| Formula | System | Functional | Remark | Soft TO mode frequency for E ∥ a [cm^-1] | Soft-mode frequency (E ∥ b) [cm^-1] | Soft-mode wavenumber along c [cm^-1] | Δε_soft/ε_ion along a | Soft-mode dielectric strength normalised to the sum over all polar phonons (E ∥ b) | c-axis soft-mode contribution normalized to the c-axis ionic dielectric constant |
|---|---|---|---|---|---|---|---|---|---|
| perovskite-type SrZrO3 incorporating 1 Al on the Zr sublattice and 1 H in the interstices per 8 formula units | zero-stress geometry in P1, lowest-energy atomic arrangement found, axes chosen so that a_pc ≤ b_pc ≤ c_pc | LDA | the same calculation in r2SCAN+rVV10 missed its lab check; the cell is polar, so this may be a frozen ferroelectric's response | 58 | 58 | 65 | 0.28 | 0.17 | 0.09 |
| Ruddlesden-Popper phase Sr4Hf3O10 | P21/c phase under 0% (001) epitaxial strain, Ruddlesden-Popper aristotype axes chosen so that a ≤ b | PBEsol | the same calculation in r2SCAN+rVV10 missed its lab check; the Ruddlesden-Popper cell can't hold tilts that may lower it; r2SCAN+rVV10 missed a lab check of how strain shifts anatase's soft mode | 120 | 120 | 143 | 0.17 | 0.17 | 0.17 |